HgZn₃S₂Te₂ [P3m1]; DFT-PBEsol; cell parameter a 4.094 angstrom; cell parameter along the c axis 13.74 angstrom; ρ 5.961 g/cm^3; ⟨dNN⟩ 2.459 angstrom